Relaxed structures from a DFT study of SiI2 adsorbed on Si-terminated Mo3Si(110) precovered with 5.9 O per nm²

They can include metastable forms and reference structures, such as a clean host or a free molecule. Learned potentials proposed many of the starting structures, and made any amorphous part.

A slab (I2Mo48O8Si25), relaxed in rev-vdW-DF2 with the first 32 atoms held:
83
Lattice="11.9807 0 0 -3.9936 11.2955 0 0 0 22.5" pbc="T T F"
Si 5.99 0 6
Si 9.984 1.412 6
Si 1.997 2.824 6
Si 5.99 4.236 6
Si -1.997 5.648 6
Si 1.997 7.06 6
Si 5.99 8.472 6
Si -1.997 9.884 6
Mo 0.499 0.706 6.865
Mo 3.494 0.706 6.865
Mo -0.499 3.53 6.865
Mo 8.486 3.53 6.865
Mo 4.493 6.354 6.865
Mo 7.488 6.354 6.865
Mo 0.499 9.178 6.865
Mo 3.494 9.178 6.865
Mo 7.987 0.706 7.729
Mo 5.99 2.118 7.729
Mo 3.994 3.53 7.729
Mo 1.997 4.942 7.729
Mo 0 6.354 7.729
Mo -1.997 7.766 7.729
Mo 7.987 9.178 7.729
Mo 5.99 10.589 7.729
Mo 1.498 2.118 8.594
Mo 10.483 2.118 8.594
Mo 6.489 4.942 8.594
Mo 9.485 4.942 8.594
Mo 2.496 7.766 8.594
Mo 5.491 7.766 8.594
Mo -1.498 10.589 8.594
Mo 1.498 10.589 8.594
Si 7.993 2.8 9.447
Si 4.004 9.897 9.432
Si -3.975 11.294 9.428
Si 3.985 1.405 9.466
Si -0.005 4.245 9.454
Si 3.993 5.637 9.456
Si 7.963 7.052 9.473
Si -0.004 8.482 9.46
Mo 9.49 0.621 10.314
Mo 5.47 3.453 10.349
Mo 2.554 3.558 10.306
Mo 1.466 6.273 10.321
Mo -1.475 6.42 10.317
Mo -2.551 9.113 10.335
Mo 6.551 9.242 10.329
Mo 6.556 0.759 10.391
Mo -0.04 2.188 11.129
Mo 3.964 7.811 11.1
Mo 1.968 9.219 11.139
Mo -0.048 10.643 11.138
Mo 1.908 0.72 11.202
Mo 9.929 3.545 11.167
Mo 7.925 4.902 11.177
Mo 5.912 6.346 11.179
Mo -0.457 7.794 12.128
Mo 4.468 10.545 12.086
Mo 4.364 2.112 12.162
Mo 0.483 4.975 12.21
Mo 3.439 4.977 12.189
Mo 8.35 7.697 12.184
Mo 7.528 10.76 12.204
Mo 7.556 2.016 12.262
Si 10.015 1.44 12.711
Si 1.846 2.867 12.711
Si 9.851 5.717 12.685
Si 2.023 7.214 12.688
Si 5.884 8.474 12.672
Si -1.962 9.658 12.746
Si 6.13 4.206 12.772
Si 1.959 11.088 12.787
O 4.447 0.279 13.239
O -2.571 11.158 13.187
O 5.19 5.458 13.28
O 7.298 0.276 13.627
O 6.019 2.758 13.575
O 3.244 3.247 13.575
O 2.034 5.795 13.591
O -0.727 6.072 13.566
Si 6.731 9.848 14.364
I 8.262 7.768 15.113
I 5.525 10.56 16.392

A slab (I2Mo48O8Si25), relaxed in rev-vdW-DF2 with the first 32 atoms held:
83
Lattice="11.9807 0 0 -3.9936 11.2955 0 0 0 22.5" pbc="T T F"
Si 5.99 0 6
Si 9.984 1.412 6
Si 1.997 2.824 6
Si 5.99 4.236 6
Si -1.997 5.648 6
Si 1.997 7.06 6
Si 5.99 8.472 6
Si -1.997 9.884 6
Mo 0.499 0.706 6.865
Mo 3.494 0.706 6.865
Mo -0.499 3.53 6.865
Mo 8.486 3.53 6.865
Mo 4.493 6.354 6.865
Mo 7.488 6.354 6.865
Mo 0.499 9.178 6.865
Mo 3.494 9.178 6.865
Mo 7.987 0.706 7.729
Mo 5.99 2.118 7.729
Mo 3.994 3.53 7.729
Mo 1.997 4.942 7.729
Mo 0 6.354 7.729
Mo -1.997 7.766 7.729
Mo 7.987 9.178 7.729
Mo 5.99 10.589 7.729
Mo 1.498 2.118 8.594
Mo 10.483 2.118 8.594
Mo 6.489 4.942 8.594
Mo 9.485 4.942 8.594
Mo 2.496 7.766 8.594
Mo 5.491 7.766 8.594
Mo -1.498 10.589 8.594
Mo 1.498 10.589 8.594
Si 4.005 1.422 9.442
Si 7.994 7.064 9.412
Si 0.001 8.482 9.45
Si -0.002 0.019 9.461
Si 8.008 2.824 9.457
Si -0.012 4.231 9.465
Si 3.987 5.637 9.457
Si 3.993 9.868 9.47
Mo 6.57 0.745 10.299
Mo 5.491 3.44 10.32
Mo 1.451 6.307 10.346
Mo -1.46 6.405 10.335
Mo -2.531 9.11 10.318
Mo 6.56 9.234 10.3
Mo 9.438 0.625 10.373
Mo 2.567 3.579 10.367
Mo 1.984 0.747 11.139
Mo 7.949 5.019 11.132
Mo 5.933 6.371 11.13
Mo -0.006 10.667 11.123
Mo -0.057 2.169 11.165
Mo 9.886 3.585 11.184
Mo 3.97 7.791 11.167
Mo 1.967 9.237 11.201
Mo 0.39 4.924 12.117
Mo 8.359 7.676 12.109
Mo 7.536 10.633 12.09
Mo 4.574 2.112 12.205
Mo 7.46 2.217 12.15
Mo 3.515 4.899 12.213
Mo -0.522 7.92 12.152
Mo 4.516 10.535 12.238
Si 5.941 0.025 12.705
Si 10.082 1.399 12.729
Si 5.998 4.388 12.72
Si 2.093 7.062 12.748
Si 5.983 8.45 12.696
Si -2.044 9.977 12.681
Si 2.019 2.603 12.771
Si -2.025 5.728 12.821
O 9.244 2.724 13.219
O 0.514 3.132 13.206
O 1.23 8.361 13.281
O 10.101 0.015 13.634
O 7.343 0.412 13.555
O 6.082 2.948 13.596
O 3.328 3.189 13.607
O 1.963 5.628 13.571
Si -2.166 8.005 14.096
I 9.973 5.062 15.305
I -2.121 9.026 16.338

A slab (I2Mo48O8Si25), relaxed in rev-vdW-DF2 with the first 32 atoms held:
83
Lattice="11.9807 0 0 -3.9936 11.2955 0 0 0 22.5" pbc="T T F"
Si 5.99 0 6
Si 9.984 1.412 6
Si 1.997 2.824 6
Si 5.99 4.236 6
Si -1.997 5.648 6
Si 1.997 7.06 6
Si 5.99 8.472 6
Si -1.997 9.884 6
Mo 0.499 0.706 6.865
Mo 3.494 0.706 6.865
Mo -0.499 3.53 6.865
Mo 8.486 3.53 6.865
Mo 4.493 6.354 6.865
Mo 7.488 6.354 6.865
Mo 0.499 9.178 6.865
Mo 3.494 9.178 6.865
Mo 7.987 0.706 7.729
Mo 5.99 2.118 7.729
Mo 3.994 3.53 7.729
Mo 1.997 4.942 7.729
Mo 0 6.354 7.729
Mo -1.997 7.766 7.729
Mo 7.987 9.178 7.729
Mo 5.99 10.589 7.729
Mo 1.498 2.118 8.594
Mo 10.483 2.118 8.594
Mo 6.489 4.942 8.594
Mo 9.485 4.942 8.594
Mo 2.496 7.766 8.594
Mo 5.491 7.766 8.594
Mo -1.498 10.589 8.594
Mo 1.498 10.589 8.594
Si 4.012 1.402 9.448
Si 0.003 4.259 9.44
Si 3.997 9.897 9.447
Si -3.981 11.291 9.44
Si 7.983 2.832 9.472
Si 4.001 5.636 9.471
Si 7.969 7.043 9.477
Si -0.002 8.454 9.46
Mo 9.463 0.64 10.314
Mo 6.545 0.776 10.33
Mo 2.552 3.555 10.346
Mo 1.489 6.271 10.315
Mo -2.539 9.123 10.34
Mo 6.541 9.216 10.287
Mo 5.459 3.455 10.364
Mo -1.445 6.406 10.363
Mo -0.024 2.173 11.046
Mo 1.969 0.769 11.142
Mo 9.951 3.539 11.11
Mo 3.952 7.862 11.142
Mo 1.921 9.209 11.148
Mo 7.919 4.977 11.193
Mo 5.88 6.416 11.194
Mo -0.085 10.606 11.151
Mo 3.461 5.052 12.139
Mo 8.36 7.746 12.124
Mo 4.42 10.589 12.093
Mo 7.524 10.725 12.105
Mo 4.425 2.091 12.189
Mo 7.542 2.075 12.209
Mo 0.58 4.924 12.187
Mo -0.532 7.76 12.191
Si 6.083 4.206 12.732
Si 1.969 7.225 12.709
Si 5.99 8.633 12.714
Si 1.822 11.264 12.696
Si 10.095 1.48 12.75
Si 10 5.371 12.787
Si -2.047 9.965 12.808
Si 1.821 2.801 12.888
O 8.501 5.942 13.206
O 5.236 5.513 13.251
O 7.241 0.297 13.545
O 3.329 3.263 13.515
O -2.055 8.423 13.516
O 6.026 2.786 13.59
O 2.064 5.784 13.579
O -0.681 6.016 13.587
Si 0.833 0.825 13.753
I 9.556 2.345 15.1
I -1.153 11.059 15.31

A slab (I2Mo48O8Si25), relaxed in rev-vdW-DF2 with the first 32 atoms held:
83
Lattice="11.9807 0 0 -3.9936 11.2955 0 0 0 22.5" pbc="T T F"
Si 5.99 0 6
Si 9.984 1.412 6
Si 1.997 2.824 6
Si 5.99 4.236 6
Si -1.997 5.648 6
Si 1.997 7.06 6
Si 5.99 8.472 6
Si -1.997 9.884 6
Mo 0.499 0.706 6.865
Mo 3.494 0.706 6.865
Mo -0.499 3.53 6.865
Mo 8.486 3.53 6.865
Mo 4.493 6.354 6.865
Mo 7.488 6.354 6.865
Mo 0.499 9.178 6.865
Mo 3.494 9.178 6.865
Mo 7.987 0.706 7.729
Mo 5.99 2.118 7.729
Mo 3.994 3.53 7.729
Mo 1.997 4.942 7.729
Mo 0 6.354 7.729
Mo -1.997 7.766 7.729
Mo 7.987 9.178 7.729
Mo 5.99 10.589 7.729
Mo 1.498 2.118 8.594
Mo 10.483 2.118 8.594
Mo 6.489 4.942 8.594
Mo 9.485 4.942 8.594
Mo 2.496 7.766 8.594
Mo 5.491 7.766 8.594
Mo -1.498 10.589 8.594
Mo 1.498 10.589 8.594
Si 4.014 1.397 9.436
Si 0.009 4.257 9.421
Si 7.983 11.291 9.426
Si 7.98 2.833 9.466
Si 3.993 5.637 9.482
Si 7.972 7.026 9.479
Si -0.002 8.494 9.458
Si 3.987 9.888 9.463
Mo 9.465 0.626 10.318
Mo 2.554 3.55 10.335
Mo 5.484 3.474 10.341
Mo -1.44 6.413 10.331
Mo -2.536 9.127 10.337
Mo 6.553 9.195 10.282
Mo 6.551 0.783 10.361
Mo 1.469 6.296 10.36
Mo 1.939 0.735 11.097
Mo -0.011 2.176 11.057
Mo 9.96 3.502 11.078
Mo 5.915 6.396 11.217
Mo 3.97 7.823 11.152
Mo 1.934 9.22 11.156
Mo -0.103 10.661 11.203
Mo 7.996 4.969 11.264
Mo 4.408 2.112 12.135
Mo 8.42 7.716 12.117
Mo -0.542 7.91 12.085
Mo 4.53 10.534 12.105
Mo 7.538 10.707 12.086
Mo 0.6 4.873 12.162
Mo 3.456 4.946 12.156
Mo 7.567 2.119 12.258
Si 10.112 1.45 12.722
Si 6.052 4.179 12.736
Si -1.745 5.484 12.73
Si 6.04 8.579 12.714
Si 2.078 11.171 12.695
Si 1.993 2.749 12.818
Si 2.121 7.17 12.781
Si -2.102 9.946 12.883
O 4.556 0.279 13.184
O 8.664 5.907 13.171
O 5.214 5.482 13.278
O 1.154 8.42 13.266
O -2.042 8.367 13.532
O 7.384 0.296 13.606
O 5.92 2.753 13.588
O 2.02 5.745 13.62
Si 0.77 0.92 13.68
I 9.338 2.471 14.958
I -1.578 10.906 15.447

A slab (Mo48O8Si24), relaxed in rev-vdW-DF2 with the first 32 atoms held:
80
Lattice="11.9807 0 0 -3.9936 11.2955 0 0 0 22.5" pbc="T T F"
Si 5.99 0 6
Si 9.984 1.412 6
Si 1.997 2.824 6
Si 5.99 4.236 6
Si -1.997 5.648 6
Si 1.997 7.06 6
Si 5.99 8.472 6
Si -1.997 9.884 6
Mo 0.499 0.706 6.865
Mo 3.494 0.706 6.865
Mo -0.499 3.53 6.865
Mo 8.486 3.53 6.865
Mo 4.493 6.354 6.865
Mo 7.488 6.354 6.865
Mo 0.499 9.178 6.865
Mo 3.494 9.178 6.865
Mo 7.987 0.706 7.729
Mo 5.99 2.118 7.729
Mo 3.994 3.53 7.729
Mo 1.997 4.942 7.729
Mo 0 6.354 7.729
Mo -1.997 7.766 7.729
Mo 7.987 9.178 7.729
Mo 5.99 10.589 7.729
Mo 1.498 2.118 8.594
Mo 10.483 2.118 8.594
Mo 6.489 4.942 8.594
Mo 9.485 4.942 8.594
Mo 2.496 7.766 8.594
Mo 5.491 7.766 8.594
Mo -1.498 10.589 8.594
Mo 1.498 10.589 8.594
Si 0.021 0.008 9.44
Si 7.985 2.805 9.444
Si 3.996 9.898 9.432
Si 3.983 1.399 9.476
Si 0.006 4.248 9.451
Si 3.999 5.647 9.472
Si 7.963 7.033 9.454
Si 0.006 8.486 9.462
Mo 9.475 0.626 10.306
Mo 5.464 3.457 10.349
Mo 2.557 3.562 10.308
Mo 1.475 6.28 10.328
Mo -1.44 6.411 10.31
Mo -2.539 9.105 10.33
Mo 6.542 9.238 10.287
Mo 6.547 0.759 10.387
Mo -0.043 2.195 11.122
Mo 4 7.852 11.142
Mo 1.973 9.226 11.146
Mo 1.902 0.719 11.215
Mo 9.923 3.54 11.153
Mo 7.923 4.912 11.178
Mo 5.918 6.385 11.197
Mo -0.072 10.624 11.167
Mo 8.378 7.711 12.064
Mo -0.462 7.778 12.141
Mo 4.51 10.564 12.12
Mo 7.477 10.71 12.099
Mo 7.545 2.038 12.238
Mo 4.364 2.119 12.169
Mo 0.481 4.972 12.209
Mo 3.436 4.991 12.191
Si 10.014 1.438 12.692
Si 1.847 2.87 12.714
Si 9.846 5.705 12.675
Si 2.02 7.225 12.698
Si 6.025 8.597 12.716
Si 6.114 4.218 12.758
Si -2.047 9.623 12.785
Si 1.967 11.101 12.783
O 4.45 0.283 13.242
O -2.712 11.121 13.175
O 5.193 5.482 13.27
O 7.302 0.292 13.626
O 6.02 2.773 13.572
O 3.246 3.262 13.575
O 2.032 5.799 13.592
O -0.732 6.058 13.563
